formula & symmetry & case & method & remark & workfunction [eV] \\
\hline
half-Heusler NiScSb(110) surface & F-43m & thickness t = 6.4 Å & DFT-r2SCAN & - & 3.95 \\
Cr2Te2BrI & - & Ti_Cr (next to 2 Br and 4 Te) in a sheet, 1/12 substitution & DFT-r2SCAN & doubtful & 5.48 \\
α″-Fe8N(101) surface & - & thickness t = 4.1 Å & DFT-PBEsol & - & 4.85 \\
InSrP(100) surface & P4/nmm & thickness t = 8.6 Å & TM & - & 3.35 \\
VP(110) surface & I41md & thickness t = 13.3 Å & TASK & - & 3.79 \\
MgScS2 & R-3m & (10-10) surface, 10.4 Å film & r²SCAN+D3(BJ)-ATM & - & 4.04 \\
Pt5Cr(010) surface & Cmmm & thickness t = 11.7 Å & DFT-HSE06 & - & 5.39 \\
GaTi4GeN2(11-20) surface & P-6m2 & thickness t = 7.5 Å & vdW-DF3-opt1 & - & 3.68 \\
Ru4GeSi3(110) surface & P4/mmm & thickness t = 8.3 Å & DFT-HSE06 & - & 4.87 \\
CrTa3(110) surface & P4/mmm & thickness t = 4.5 Å & DFT (LDA) & - & 4.40 \\
BiZnMg & - & 2D sheet & vdW-DF2 & - & 4.60 \\
InSrBa & - & (110)-oriented film, approximately 14 Å thick, with Ca on the outermost Ba sites & HISS & - & 2.82 \\
AlZr4(001) surface & I4/m & thickness t = 6.4 Å & r²SCAN+rVV10 & - & 3.69 \\
TiLiSi2O6(110) surface & C2/c & thickness t = 12.6 Å & DFT-PBEsol & - & 3.33 \\
Pd2Ca3(100) surface & P4/mbm & thickness t = 15.4 Å & vdW-DF-C09 & - & 2.15 \\
NbCo2B2 & Cmc21 & (010) surface, 19.0 Å film & BLYP & - & 3.86 \\